When Cl-for-Cu substitution at the (211) twin boundary in θ-CuAl2 (substituting for Cu 1.3 Å from the boundary plane, one solute atom per 0.74 nm²) is calculated with DFT-r2SCAN (remark: not checked against measurements), the segregation energy from a substitutional site in bulk CuAl2 (negative if bound) is -0.24 eV.